Simulation summary

(100) SrMg2Sn2 surface [P4/nmm, No. 129], 9.5 Å thick by HSE (remark: doubtful: it includes the strain energy of another functional's geometry) → surface formation energy 0.60 J/m^2
PuSe [Fm-3m, No. 225], tungsten replacing plutonium (W_Pu), 1 of 16 replaced by HSE → cell spin magnetic moment 86.93 μB, max. atomic spin moment m_s 5.188 μB
Mg14CrGa [P-6m2, No. 187] by GGA-PBEsol → D(E) averaged from about 0.4 eV below to about 0.4 eV above E_F 0.404 states/eV per atom, spin polarization around the Fermi energy -9.16 %, max. atomic spin moment m_s 3.880 μB
(10-10) Zr3O surface [R-3c, No. 167], 6.5 Å thick by r²SCAN → surface formation energy 1.91 J/m^2
Tl5AgO2S [P4/mmm, No. 123] by r²SCAN → V/N 28.2 Å^3/atom
(100) SrPdSi3 surface [I4mm, No. 107], 10.7 Å thick by optPBE-vdW (remark: doubtful) → D(E) averaged from about 0.2 eV below to about 0.2 eV above E_F 0.370 states/eV per atom
WMo3S2Se6 [Pm, No. 6], chromium replacing molybdenum (Cr_Mo) (site 2 of 3), 1 of 6 replaced by HSE (remark: doubtful: it includes the strain energy of another functional's geometry) → ΔE_sub 1.99 eV
CaLa2Pd [Pnma], (110) surface, 9.0 Å film by r²SCAN → mean nearest-neighbour (NN) spacing 2.860 Å, distance between the top and bottom atomic planes of the slab 8.344 Å, min. internuclear distance 2.690 Å
(11-20) VMoN2 surface [P-6m2, No. 187], 8.4 Å thick by GGA-PBEsol → surface formation energy 2.89 J/m^2
(100) CaLa2Ni2 surface [Cmmm, No. 65], 8.3 Å thick by N12 → surface formation energy 0.95 J/m^2
Cu2C3S3 [P-1, No. 2] by HSEsol → D(E) averaged from about 0.4 eV below to about 0.4 eV above E_F 0.113 states/eV per atom
VSe2 [Cmce, No. 64], two-dimensional crystal, 2-layer-thick film by rVV10 → D(E) averaged from about 0.2 eV below to about 0.2 eV above E_F 0.274 states/eV per atom, spin polarization around the Fermi energy -71.52 %, max. atomic spin moment m_s 0.960 μB
SnGe3C2 [P3m1, No. 156], neutral germanium self-interstitial (Ge_i), supercell of 24 atoms by GGA-PBEsol → D(E) averaged from about 0.4 eV below to about 0.4 eV above E_F 0.169 states/eV per atom
(010) Ag2CuAl4 surface [Imm2, No. 44], 9.6 Å thick by GGA-PBEsol → surface formation energy 1.17 J/m^2
SnGe3 [R3m, No. 160], neutral tin-on-germanium antisite (Sn_Ge) (site 6 of 6), germanium-rich, 32 atoms/cell by r²SCAN → energy of formation 0.19 eV
(001) SrSnF6 surface [Fm-3m, No. 225], 13.1 Å thick by DFT-LDA → computed minimum vertical band gap 5.030 eV